DFT results

[PET-OMAD-S (machine-learned potential)] Al3As2Sb (010) surface (Imm2, orthorhombic), 12.5 Å slab: surface energy = 0.79 J/m²
[PW91] AgAu (11-20) surface (R-3m, rhombohedral), 8.8 Å slab (remark: doubtful: it includes the strain energy of another functional's geometry): surface energy = 0.88 J/m²